Simulation summary

1. O$_3$PbZr (space group R3c, No. 161): HSE06+BSE reflectivity R(λ = 589 nm) 19.04 %, n at 589 nm 2.548; vs experimental value: O3PbZr (Pbam): refractive index = 2.18 (at 589 nm, middle principal value)
2. Zr2GeSbTe2 (space group P-4m2): MS-PBEl reflectivity R(λ = 589 nm) 51.75 %, n at 589 nm 4.206, extinction coefficient κ (λ = 589 nm) 2.787, n at 193 nm 1.224, extinction coefficient κ (λ = 193 nm) 2.468
3. AsBOV (space group P4/nmm, No. 129): TM reflectivity R(λ = 589 nm) 41.68 %, n at 589 nm 3.406, extinction coefficient κ (λ = 589 nm) 1.987, n at 193 nm 1.538, extinction coefficient κ (λ = 193 nm) 1.896
4. Bi$_2$Cu$_2$O$_7$ (space group C2/m, No. 12): r²SCAN reflectivity R(λ = 589 nm) 27.65 %, n at 589 nm 2.547, extinction coefficient κ (λ = 589 nm) 1.225, n at 193 nm 1.775, extinction coefficient κ (λ = 193 nm) 0.603
5. CPtSiSn (space group Pmm2, No. 25): mBEEF reflectivity R(λ = 589 nm) 59.53 %, n at 589 nm 2.252, extinction coefficient κ (λ = 589 nm) 3.418, n at 193 nm 1.798, extinction coefficient κ (λ = 193 nm) 1.789
6. Hf3Mn2Ag (space group P4/mmm), at 15 GPa: r²SCAN reflectivity R(λ = 589 nm) 50.18 %, n at 589 nm 3.658
7. NiPt$_3$Si$_8$ (space group Pm-3m, No. 221), +2.4% biaxial strain in the (110) plane: LAK reflectivity R(λ = 589 nm) 36.49 %, n at 193 nm 2.086, extinction coefficient κ (λ = 193 nm) 2.146
8. AlFe$_4$Si$_3$ (space group P4/mmm, No. 123): WC reflectivity R(λ = 589 nm) 52.91 %, n at 589 nm 3.186, extinction coefficient κ (λ = 589 nm) 3.088, n at 193 nm 3.211, extinction coefficient κ (λ = 193 nm) 1.933
9. Mn$_5$V$_3$ (space group Cmmm, No. 65), on the lattice of Mo5V3: GGA-PBEsol (remark: doubtful) reflectivity R(λ = 589 nm) 54.22 %, n at 589 nm 3.854, extinction coefficient κ (λ = 589 nm) 3.180, n at 193 nm 1.172, extinction coefficient κ (λ = 193 nm) 2.105
10. CuLa$_2$Ni$_4$Si$_3$ (space group P-4m2, No. 115): GGA-PBEsol reflectivity R(λ = 589 nm) 53.44 %, n at 589 nm 2.480, extinction coefficient κ (λ = 589 nm) 3.033, n at 193 nm 1.641, extinction coefficient κ (λ = 193 nm) 1.864
11. Ge$_3$Hf$_4$Sn (space group Cmm2, No. 35): TASK reflectivity R(λ = 589 nm) 46.52 %, n at 589 nm 3.210, extinction coefficient κ (λ = 589 nm) 2.507, n at 193 nm 1.816, extinction coefficient κ (λ = 193 nm) 2.524
12. Cd2WNbN4 (space group P-6m2), at 10 GPa: GGA-PBEsol reflectivity R(λ = 589 nm) 34.42 %, n at 589 nm 3.498, extinction coefficient κ (λ = 589 nm) 1.051, n at 193 nm 2.580, extinction coefficient κ (λ = 193 nm) 2.518
13. InLa$_2$Pt$_4$Sn$_3$ (space group P-4m2, No. 115): GGA-PBEsol reflectivity R(λ = 589 nm) 53.05 %, n at 589 nm 2.476, extinction coefficient κ (λ = 589 nm) 3.002, n at 193 nm 1.552, extinction coefficient κ (λ = 193 nm) 1.949
14. AlAsC$_2$Hf$_4$ (space group P-6m2, No. 187), on the lattice of Hf4SnC2As: GGA-PBEsol reflectivity R(λ = 589 nm) 44.98 %, n at 589 nm 2.970, extinction coefficient κ (λ = 589 nm) 2.414, n at 193 nm 2.000, extinction coefficient κ (λ = 193 nm) 2.124
15. Al$_3$Ga$_3$N$_5$P (space group Pmm2, No. 25), -0.5% uniaxial strain along [010]: r2SCAN-L reflectivity R(λ = 589 nm) 18.84 %, n at 589 nm 2.531, extinction coefficient κ (λ = 589 nm) 0.079, n at 193 nm 2.550, extinction coefficient κ (λ = 193 nm) 1.914
16. Pt$_4$Si$_3$Sr$_2$ (space group I-4m2, No. 119), -2% biaxial strain in the (100) plane: r2SCAN-L reflectivity R(λ = 589 nm) 47.72 %, n at 589 nm 2.397, extinction coefficient κ (λ = 589 nm) 2.608, n at 193 nm 1.463, extinction coefficient κ (λ = 193 nm) 1.509
17. As$_2$BIn$_4$P$_3$ (space group Imm2, No. 44): GGA-PBEsol reflectivity R(λ = 589 nm) 41.69 %, n at 589 nm 4.266, extinction coefficient κ (λ = 589 nm) 1.238, n at 193 nm 1.097, extinction coefficient κ (λ = 193 nm) 2.431
18. In$_6$NSb$_5$ (space group Pmmm, No. 47): r²SCAN reflectivity R(λ = 589 nm) 74.32 %, n at 589 nm 2.510, n at 193 nm 0.403, extinction coefficient κ (λ = 193 nm) 2.016
19. CaPdSn$_6$ (space group P4/mmm, No. 123): GGA-PBEsol reflectivity R(λ = 589 nm) 68.88 %, n at 589 nm 2.860, extinction coefficient κ (λ = 589 nm) 4.676, n at 193 nm 0.500, extinction coefficient κ (λ = 193 nm) 1.984
20. AsB$_2$Ga$_2$N$_3$ (space group P3m1, No. 156), at 6 GPa: mBEEF reflectivity R(λ = 589 nm) 68.73 %, n at 589 nm 0.981, extinction coefficient κ (λ = 589 nm) 2.937, n at 193 nm 1.403, extinction coefficient κ (λ = 193 nm) 1.843
21. AgO$_6$PdPt$_2$ (space group Cmmm, No. 65), +0.8% biaxial strain in the (001) plane: GGA-PBEsol reflectivity R(λ = 589 nm) 41.10 %, n at 589 nm 3.706, extinction coefficient κ (λ = 589 nm) 1.738, n at 193 nm 1.555, extinction coefficient κ (λ = 193 nm) 1.429
22. CuRhTi$_4$ (space group Cmmm, No. 65), on the lattice of Hf4RhCu: r²SCAN reflectivity R(λ = 589 nm) 61.91 %, n at 589 nm 2.249, extinction coefficient κ (λ = 589 nm) 3.614, n at 193 nm 0.972, extinction coefficient κ (λ = 193 nm) 1.671
23. Cu$_2$InSc$_2$ (space group P4/mbm, No. 127): r²SCAN reflectivity R(λ = 589 nm) 50.91 %, n at 589 nm 2.825, extinction coefficient κ (λ = 589 nm) 2.896, n at 193 nm 1.373, extinction coefficient κ (λ = 193 nm) 1.996
24. Al$_2$Au$_2$Ba (space group P4/nmm, No. 129), at 0.5 GPa: GGA-PBEsol reflectivity R(λ = 589 nm) 65.94 %, n at 589 nm 1.938, extinction coefficient κ (λ = 589 nm) 3.759, n at 193 nm 0.948, extinction coefficient κ (λ = 193 nm) 1.846